Computed values

## ThTeO5 in C2/c, #15
DFT-r2SCAN results
electron density of states mass: 0.52 m_e
effective density of conduction states at 300 K: 9.5e+18 per cm³
distance to the next conduction band: 1.58 eV
hole mass: 2.8 m_e
hole density of states mass: 2.9 m_e
effective density of valence states at 300 K: 1.2e+20 per cm³

## MgNa3HP2O8 in P-1, #2
DFT-r2SCAN results
electron density of states mass: 0.49 m_e
effective density of conduction states at 300 K: 8.6e+18 per cm³
distance to the next conduction band: 3.09 eV
hole mass: 3.1 m_e
hole density of states mass: 5.2 m_e
effective density of valence states at 300 K: 3e+20 per cm³

## Mg5(CO3)4(OH)2·4H2O in P21/c
r2SCAN+rVV10 results
electron density of states mass: 0.64 m_e
effective density of conduction states at 300 K: 1.3e+19 per cm³
distance to the next conduction band: 0.75 eV
hole mass: 24 m_e
hole density of states mass: 13 m_e
effective density of valence states at 300 K: 1.2e+21 per cm³

## potassium barium ruthenium oxide K2BaRuO4 in I-4m2, #119
DFT-r2SCAN results
electron density of states mass: 0.87 m_e
effective density of conduction states at 300 K: 2e+19 per cm³
distance to the next conduction band of its spin: 4.26 eV
distance to the conduction bottom of the other spin: 0.70 eV
hole mass: 7.1 m_e
hole density of states mass: 8.3 m_e

## thallium bismuth neptunium telluride Tl3Bi2NpTe6 in C2/m, #12
r2SCAN+rVV10 results
electron density of states mass: 0.30 m_e
effective density of conduction states at 300 K: 4.2e+18 per cm³
distance to the next conduction band of its spin: 0.28 eV
hole mass: 0.85 m_e
hole density of states mass: 1.3 m_e
effective density of valence states at 300 K: 3.6e+19 per cm³

## zirconium sulfide ZrS2 in R-3m, #166
r2SCAN+rVV10 results
electron density of states mass: 1.8 m_e
effective density of conduction states at 300 K: 5.8e+19 per cm³
distance to the next conduction band: 0.19 eV
hole mass: 0.88 m_e
hole density of states mass: 3.1 m_e
effective density of valence states at 300 K: 1.4e+20 per cm³

## lithium scandium bromide Li3ScBr6 in C2, #5
r2SCAN+rVV10 results
electron density of states mass: 7.5 m_e
effective density of conduction states at 300 K: 5.2e+20 per cm³
distance to the next conduction band: 0.01 eV
hole mass: 1.9 m_e
hole density of states mass: 5.4 m_e
effective density of valence states at 300 K: 3.2e+20 per cm³

## C8HKN4O2 in P2_1/c, #14
r2SCAN+rVV10 results
electron density of states mass: 4.7 m_e
effective density of conduction states at 300 K: 2.6e+20 per cm³
distance to the next conduction band: 0.00 eV
hole mass: 6.5 m_e
hole density of states mass: 5.4 m_e
effective density of valence states at 300 K: 3.1e+20 per cm³

## BaBO2(OH) in P21/c
DFT-r2SCAN results
electron density of states mass: 0.53 m_e
effective density of conduction states at 300 K: 9.7e+18 per cm³
distance to the next conduction band: 0.83 eV
hole mass: 3.4 m_e
hole density of states mass: 4.4 m_e
effective density of valence states at 300 K: 2.3e+20 per cm³

## lithium lanthanum aluminum hydride Li2LaAlH8 in P-1, #2
DFT-r2SCAN results
electron density of states mass: 1.1 m_e
effective density of conduction states at 300 K: 2.7e+19 per cm³
distance to the next conduction band: 0.82 eV
hole mass: 0.82 m_e
hole density of states mass: 0.91 m_e
effective density of valence states at 300 K: 2.2e+19 per cm³

## cesium praseodymium bismuth sulfide Cs4Pr3BiS8 in R-3m, #166
r2SCAN+rVV10 results
electron density of states mass: 0.95 m_e
effective density of conduction states at 300 K: 2.3e+19 per cm³
distance to the next conduction band: 0.00 eV
hole mass: 1.4 m_e
hole density of states mass: 4.9 m_e
effective density of valence states at 300 K: 2.7e+20 per cm³

## barium iridium selenide BaIr4Se8 in C2/m, #12
DFT-r2SCAN results
electron density of states mass: 1.9 m_e
effective density of conduction states at 300 K: 6.4e+19 per cm³
distance to the next conduction band: 0.34 eV
hole mass: 1.3 m_e
hole density of states mass: 2.5 m_e
effective density of valence states at 300 K: 1e+20 per cm³

## PbCs2ICl3 in I4mm, #107
r2SCAN+rVV10 results
electron density of states mass: 0.86 m_e
effective density of conduction states at 300 K: 2e+19 per cm³
distance to the next conduction band: 0.00 eV
hole mass: 0.46 m_e
hole density of states mass: 1.2 m_e
effective density of valence states at 300 K: 3.4e+19 per cm³

## Bi2CoO7S in Pbcm, #57
r2SCAN+U+rVV10 results
electron density of states mass: 1.5 m_e
effective density of conduction states at 300 K: 4.5e+19 per cm³
distance to the next conduction band of its spin: 0.12 eV
hole mass: 5.6 m_e
hole density of states mass: 8.5 m_e
effective density of valence states at 300 K: 6.2e+20 per cm³

## potassium silver scandium chloride KAg2ScCl6 in R3, #146
r2SCAN+rVV10 results
electron density of states mass: 14 m_e
effective density of conduction states at 300 K: 1.3e+21 per cm³
distance to the next conduction band: 0.02 eV
hole mass: 2.1 m_e
hole density of states mass: 7.6 m_e
effective density of valence states at 300 K: 5.2e+20 per cm³

## cesium silver protactinium telluride CsAgPaTe3 in P2_1/m, #11
r2SCAN+rVV10 results
electron density of states mass: 11 m_e
effective density of conduction states at 300 K: 8.7e+20 per cm³
distance to the next conduction band of its spin: 0.04 eV
hole density of states mass: 17 m_e
effective density of valence states at 300 K: 1.8e+21 per cm³
distance to the next valence band of its spin: 0.03 eV

## Rb3KFe2O8 in P-3m1
r2SCAN+U results
electron density of states mass: 13 m_e
effective density of conduction states at 300 K: 1.1e+21 per cm³
distance to the next conduction band of its spin: 0.05 eV
hole mass: 14 m_e
hole density of states mass: 16 m_e
effective density of valence states at 300 K: 1.6e+21 per cm³

## barite-type PbSO4
DFT-r2SCAN results
electron density of states mass: 1.4 m_e
effective density of conduction states at 300 K: 4.4e+19 per cm³
distance to the next conduction band: 0.00 eV
hole mass: 1.6 m_e
hole density of states mass: 3.0 m_e
effective density of valence states at 300 K: 1.3e+20 per cm³

## titanium oxide Ti3O5 in Cmc2_1, #36
r2SCAN+U results
electron density of states mass: 4.6 m_e
effective density of conduction states at 300 K: 2.5e+20 per cm³
distance to the next conduction band of its spin: 0.00 eV
hole mass: 5.6 m_e
hole density of states mass: 6.0 m_e
effective density of valence states at 300 K: 3.7e+20 per cm³

## C21H14ClNO in P-1, #2
r2SCAN+rVV10 results
electron density of states mass: 5.2 m_e
effective density of conduction states at 300 K: 3e+20 per cm³
distance to the next conduction band: 0.01 eV
hole mass: 15 m_e
hole density of states mass: 10 m_e
effective density of valence states at 300 K: 7.9e+20 per cm³

## Ba8CoTi3Si8O32 in P4
r2SCAN+U results
electron density of states mass: 20 m_e
effective density of conduction states at 300 K: 2.2e+21 per cm³
distance to the next conduction band of its spin: 0.00 eV
distance to the conduction bottom of the other spin: 2.51 eV
hole mass: 6.3 m_e
hole density of states mass: 2.6 m_e

## V2OF5 in P1
r2SCAN+U results
electron density of states mass: 8.3 m_e
effective density of conduction states at 300 K: 6e+20 per cm³
distance to the next conduction band of its spin: 0.15 eV
hole mass: 13 m_e
hole density of states mass: 9.7 m_e
effective density of valence states at 300 K: 7.6e+20 per cm³

## BaMoO4 in Pnma
DFT-r2SCAN results
electron density of states mass: 8.1 m_e
effective density of conduction states at 300 K: 5.8e+20 per cm³
distance to the next conduction band: 0.00 eV
hole mass: 4.0 m_e
hole density of states mass: 5.0 m_e
effective density of valence states at 300 K: 2.8e+20 per cm³

## gallium nitride GaN
DFT-r2SCAN results
electron density of states mass: 0.19 m_e
effective density of conduction states at 300 K: 2e+18 per cm³
distance to the next conduction band: 2.39 eV
hole mass: 1.5 m_e
hole density of states mass: 2.4 m_e
effective density of valence states at 300 K: 9.6e+19 per cm³
experimental value: hole mass = 0.6 m_e (hexagonal, 298 K)

## rubidium europium chromium oxide RbEuCr2O8 in C2/m, #12
DFT-r2SCAN results
electron density of states mass: 9.8 m_e
effective density of conduction states at 300 K: 7.7e+20 per cm³
distance to the next conduction band of its spin: 1.96 eV
distance to the conduction bottom of the other spin: 2.04 eV
hole mass: 11 m_e
hole density of states mass: 6.8 m_e

## barium cobalt scandium oxide Ba3CoScO6 in R-3c, #167
r2SCAN+U results
electron density of states mass: 14 m_e
effective density of conduction states at 300 K: 1.3e+21 per cm³
distance to the next conduction band: 0.00 eV
hole mass: 7.6 m_e
hole density of states mass: 7.3 m_e
effective density of valence states at 300 K: 5e+20 per cm³

## RbTlIBr in P4/mmm
r2SCAN+rVV10 results
electron density of states mass: 0.70 m_e
effective density of conduction states at 300 K: 1.5e+19 per cm³
distance to the next conduction band: 0.64 eV
hole mass: 0.49 m_e
hole density of states mass: 0.91 m_e
effective density of valence states at 300 K: 2.2e+19 per cm³

## C10H12N2O7 in P1, #1
r2SCAN+rVV10 results
electron density of states mass: 5.2 m_e
effective density of conduction states at 300 K: 3e+20 per cm³
distance to the next conduction band: 0.92 eV
hole mass: 6.0 m_e
hole density of states mass: 7.7 m_e
effective density of valence states at 300 K: 5.3e+20 per cm³

## barium calcium selenide BaCaSe2 in P6_3/mmc, #194
r2SCAN+rVV10 results
electron density of states mass: 1.3 m_e
effective density of conduction states at 300 K: 3.7e+19 per cm³
distance to the next conduction band: 0.62 eV
hole mass: 0.50 m_e
hole density of states mass: 0.65 m_e
effective density of valence states at 300 K: 1.3e+19 per cm³

## cesium strontium palladium fluoride CsSrPdF6 in Imma, #74
DFT-r2SCAN results
electron density of states mass: 5.5 m_e
effective density of conduction states at 300 K: 3.2e+20 per cm³
distance to the next conduction band of its spin: 0.00 eV
hole mass: 3.0 m_e
hole density of states mass: 11 m_e
effective density of valence states at 300 K: 8.7e+20 per cm³

## Y3(BO3)S3 in P-1
DFT-r2SCAN results
electron density of states mass: 1.1 m_e
effective density of conduction states at 300 K: 3e+19 per cm³
distance to the next conduction band: 0.47 eV
hole mass: 1.1 m_e
hole density of states mass: 1.2 m_e
effective density of valence states at 300 K: 3.4e+19 per cm³

## K3Na3N2O8 in Pbcn
DFT-r2SCAN results
electron density of states mass: 0.51 m_e
effective density of conduction states at 300 K: 9.2e+18 per cm³
distance to the next conduction band: 0.54 eV
hole mass: 12 m_e
hole density of states mass: 11 m_e
effective density of valence states at 300 K: 9.2e+20 per cm³